First-principles data

* Ta10ZrV in C2/m, no. 12: DFT-PBEsol density of states within about 0.4 eV of the Fermi level 1.421 states/eV per atom
* NaAg2InCl6 in R3, no. 146: WC (remark: without LO-TO splitting) highest zone-center phonon 263 cm⁻¹